Within PBEsol on r2SCAN+rVV10 geometries, a substrate-free ZrO2 film 6 cation layers thick, cut parallel to the (101) plane of the tetragonal P42/nmc crystal (indexed on a 3.6 × 3.6 × 5.2 Å cell, with 2 H2O taken up on each face, doped with 1 Sr for Zr and 1 O vacancy per 45 Å² cell, dopants in the second cation layer) (remark: the same calculation in r2SCAN+rVV10 missed its lab check; includes a lasting rearrangement of the host; includes a rearrangement of a face with the dopants in the middle) is found to have a dopant segregation energy referenced to the mid-film site, negative when segregation is favored of -0.725 eV per Sr.
Within one-shot HSE06 on r2SCAN+rVV10 orbitals and geometries, a freestanding (110)-oriented rutile TiO2 (P42/mnm) film 6 cation layers thick (2×1 cell, bare, doped with 1 Sr for Ti and 1 O vacancy per 38 Å² cell, dopants in the outermost cation layer) (remark: the same calculation in r2SCAN+rVV10 missed its lab check) is found to have a dopant segregation energy referenced to the mid-film site, negative when segregation is favored of -1.443 eV per Sr.